When the gas-phase dissociative ionization e⁻ + Zr(NEt2)4 → Zr(NEt2)3 + NEt2⁺ (rearranged) + 2 e⁻ is calculated with B2GP-PLYP-D3(BJ)//ωB97X-D3(BJ) (remark: not checked against measurements), the thermodynamic threshold (T = 0 K) is 8.99 eV.

We ran ωB97M-V//ωB97X-D3(BJ) on electron-impact dissociative attachment of HfFCl₂ gas forming HfCl₂ and F⁻ (remark: not checked against measurements) and found that its thermodynamic threshold (T = 0 K) is 3.31 eV.

When the gas-phase ion-pair formation e⁻ + Al(CH2SiMe3)Cl2 → Al(CH2SiMe3)Cl⁺ (rearranged) + Cl⁻ + e⁻ is calculated with PBE0-D3(BJ)//ωB97X-D3(BJ) (remark: not checked against measurements), the thermodynamic threshold (T = 0 K) is 7.73 eV.

We ran ωB97M-V//ωB97X-D3(BJ) on the gas-phase dissociative electron attachment e⁻ + ZnMe(NHtBu) → ZnMe + NHtBu⁻ (remark: not checked against measurements) and found that its thermodynamic threshold (T = 0 K) is 2.64 eV.

When the gas-phase dissociative electron attachment e⁻ + HfCpBr → HfCp + Br⁻ is calculated with r²SCAN-D4//ωB97X-D3(BJ) (remark: not checked against measurements; a ground state's spin is unsure), the thermodynamic threshold (T = 0 K) is 1.60 eV.

When the gas-phase ion-pair formation e⁻ + TaCl4(NH2) → TaCl4⁺ + NH2⁻ + e⁻ is calculated with ωB97M-V//ωB97X-D3(BJ) (remark: not checked against measurements), the thermodynamic threshold (T = 0 K) is 10.16 eV.

When the gas-phase dissociative electron attachment e⁻ + AlMe2(CF3) → AlMe(CF3) + CH3⁻ is calculated with PBE0-D3(BJ)//ωB97X-D3(BJ) (remark: not checked against measurements), the thermodynamic threshold (T = 0 K) is 3.49 eV.

We ran ωB97M-V//ωB97X-D3(BJ) on the gas-phase dissociative ionization e⁻ + GaMeCl2 → GaCl2 + CH3⁺ + 2 e⁻ (remark: not checked against measurements) and found that its thermodynamic threshold (T = 0 K) is 12.95 eV.